DFT results

Formula, Space group, Functional, Result
RbLiHg2F8, #2, r2SCAN, VB1–VB2 splitting in the spin channel of the VBM 0.77 eV
Sr6Ni2Ag, #71, r2SCAN, interstitial electron count per f.u. 0.56
Sr2PdPt3Si4, P-4m2, r2SCAN, G-modulus 47.1 GPa; elastic modulus 125 GPa; Poisson's ratio (μ) 0.33; crystallographic density D_x 8.87 g/cm3; bulk modulus 122 GPa; universal anisotropy factor A_U 0.88
Y2Ni17, #166, r2SCAN, mean Bader charge on yttrium atoms 1.77 e; mean Bader charge on nickel atoms -0.21 e
zirconium titanate, #14, r2SCAN, effective mass of electrons 1.20 m₀
tetradymite-type Bi2Te2Se, #166, r2SCAN+rVV10, principal EFG component V_zz at the Bi site 1.09 ×10²¹ V/m²; asymmetry parameter of the electric field gradient at Bi 0.00; unsigned quadrupole coupling constant (QCC) of Bi 11.1 MHz; highest-frequency Bi NQR line 1.85 MHz; principal EFG component V_zz at the Te site -2.21 ×10²¹ V/m²; asymmetry parameter of the electric field gradient at Te 0.00
Tl2CrF5, #123, r2SCAN+U, nearest-neighbour Cr–F distance 1.90 angstrom; nearest-neighbour Tl–F distance 2.95 angstrom
Sc3IrO6, #148, r2SCAN, C15 -5.6 GPa